Computed values

La2TlKSe4 [P2/m] / an optimally tuned hybrid with spin-orbit coupling / calculated E_gap: 2.61 eV
Ga31HfSb32 [P-43m] / r²SCAN+rVV10 (remark: the magnetic order is undecided) / total magnetic moment per atom: 0.01 Bohr magnetons per atom
HgTi [P4/nmm], non-spin-polarized / DFT (r2SCAN) / ρ: 11.05 g/cc / cohesive energy Ec: 2.64 eV/atom / density of states at the Fermi level: 0.657 per eV per atom
LaCa4AsTe4 [I4/m] / hybrid DFT (HSE06) / calculated E_gap: 1.43 eV
Sn2AuPd5 [Pbam] / DFT (r2SCAN) / cell volume per atom: 16.4 Å3/atom
ordered Hg0.75Cd0.25Te [P-43m] / r²SCAN+rVV10 / G: 13 GPa / Young's modulus: 36 GPa
ZnHg15Ag8GdB7Se32 [P2] / r²SCAN+rVV10 (remark: the magnetic order is undecided) / total magnetic moment per atom: 0.11 Bohr magnetons per atom
CdSnO3 [R3c] / the study of doping limits (r²SCAN, against HSE06's band edges) / E_pin(p-type) − E_VBM: 1.71 eV / n-type Fermi-level pinning position below the conduction band edge: -1.50 eV